First-principles data

r²SCAN+rVV10 predicts that a neutral Ir antisite on the vanadium site in intermetallic VMnIr₂ (P4/mmm, no. 123) (calculated in a cell of 32 atoms) (remark: doubtful) has a D(E) averaged from about 0.4 eV below to about 0.4 eV above EF of 0.845 states/eV per atom, a near-EF spin polarization of -19.15 %, a cell spin magnetic moment of 13.56 μB and a maximum atom-resolved spin moment of 3.217 μB. GGA-PBEsol gives the potassium iridium oxide K₂IrO₄ (C2/m, no. 12) a D(E) averaged from about 0.4 eV below to about 0.4 eV above EF of 0.485 states/eV per atom and a near-EF spin polarization of 46.46 %. WC predicts that an Au substitutional on Cu in intermetallic YCu₂Zn₃ (P6/mmm, no. 191) (1-in-12 replacement) has a D(E) averaged from about 0.4 eV below to about 0.4 eV above EF of 0.455 states/eV per atom. rMS-RPBEl gives Rh substituting for Co in CuCoGaO4 (Imma) (1 in 4) (remark: not the ground state; doubtful) a D(E) averaged from about 0.4 eV below to about 0.4 eV above EF of 0.334 states/eV per atom, a near-EF spin polarization of -54.54 %, a cell spin magnetic moment of 14 μB and a maximum atom-resolved spin moment of 2.771 μB. r²SCAN+D3(BJ) gives a Cu substitutional on Zn in titanium zinc nitride Ti₃ZnN (Cmcm, no. 63) (16.7% Cu doping) a D(E) averaged from about 0.4 eV below to about 0.4 eV above EF of 0.653 states/eV per atom. GGA-PBEsol predicts that Al₄Se₃S₂ (C2/m, no. 12) has a D(E) averaged from about 0.4 eV below to about 0.4 eV above EF of 0.221 states/eV per atom. r2SCAN meta-GGA predicts that intermetallic MoRu₆Co₃ (P3m1, no. 156) has a D(E) averaged from about 0.4 eV below to about 0.4 eV above EF of 0.922 states/eV per atom, a near-EF spin polarization of -20.40 % and a maximum atom-resolved spin moment of 1.940 μB. AM05 gives a Pt substitutional on Al in CsCl-type AlIr (1-in-16 replacement) a D(E) averaged from about 0.4 eV below to about 0.4 eV above EF of 0.276 states/eV per atom. mTASK predicts that Hf substituting for Ta in Mg3TaPd4 (P4/mmm) (1 in 4) has a D(E) averaged from about 0.4 eV below to about 0.4 eV above EF of 0.386 states/eV per atom. BEEF-vdW gives Cd substituting for Pd in Pd4Ag3Cu (C2/m) (1 in 16) a D(E) averaged from about 0.4 eV below to about 0.4 eV above EF of 0.498 states/eV per atom. AM05 gives the cobalt nickel vanadium selenide CoNiV₄Se₈ (P1̄, no. 2) (remark: doubtful: the average over energy may be far from the value at the Fermi level itself, and can even change the other way) a D(E) averaged from about 0.4 eV below to about 0.4 eV above EF of 0.813 states/eV per atom. DFT-LDA predicts that the molybdenum iron silicide MoFe₃Si₂ (P4/mmm, no. 123) has a D(E) averaged from about 0.4 eV below to about 0.4 eV above EF of 0.653 states/eV per atom. r2SCAN meta-GGA predicts that intermetallic Au₃CuSn₄ (P3̄m1, no. 164) has a D(E) averaged from about 0.4 eV below to about 0.4 eV above EF of 0.340 states/eV per atom. GGA-PBEsol gives a Pb substitutional on In in intermetallic LaZnIn (P6₃mc, no. 186) (1-in-8 replacement) a D(E) averaged from about 0.4 eV below to about 0.4 eV above EF of 0.415 states/eV per atom. r2SCAN meta-GGA gives a neutral Zn antisite on the Pd site (site 1 of 7) in palladium zinc arsenide Pd₁₄ZnAs (Amm2, no. 38) (calculated in a cell of 32 atoms) a D(E) averaged from about 0.4 eV below to about 0.4 eV above EF of 0.961 states/eV per atom. r²SCAN+SOC predicts that intermetallic Sc₄Rh₂PtGa (R3̄m, no. 166) has a D(E) averaged from about 0.4 eV below to about 0.4 eV above EF of 0.499 states/eV per atom.